DFT results

gaseous GaCl(NEtMe)⁺, singlet, cation of: chloro(ethylmethylamido)gallium by ωB97X-D3(BJ) (remark: the ion is at best metastable) -> distance between the gallium and chlorine atoms 2.037 angstrom, distance between the gallium and nitrogen atoms 1.750 angstrom, bond angle ∠(Cl–Ga–N) 175 °
gaseous GaCl2(dmae), dmae: 2-dimethylaminoethoxo by PBE0-D3(BJ) -> Ga-Cl bond length (central atom to ligand) 2.154 angstrom, Ga-O bond length (central atom to ligand) 1.810 angstrom, Ga-N bond length (central atom to ligand) 2.077 angstrom, intrinsic atomic orbital charge on the central Ga 0.90 e, Bader partial charge on the Ga centre 1.74 e